Calculations on Te on As's site next to a vacancy of Al in zinc-blende AlAs (F-43m) (charge -2, atom: Te with 3 Al at 2.63 Å, part of the defect) with r²SCAN ΔSCF (remark: such values missed their lab check, which had only other elements; one k-point can split like atoms by about 0.3 eV) yield an initial-state part of the Te 3d shift (relative to Te on As's site at charge +1) of -1.60 eV.